| formula | space group | theory | theoretical band gap [eV] |
|---|---|---|---|
| BaYCuTeS2 | Cmcm | hybrid DFT (HSE06) | 1.39 |
| CaGe4O9 | C2 | hybrid DFT (HSE06) | 5.17 |
| SrLa(BO3)2 | C2/c | hybrid DFT (HSE06) | 0.00 |
| Rb2HgZr3O8 | R3m | hybrid DFT (HSE06) | 3.91 |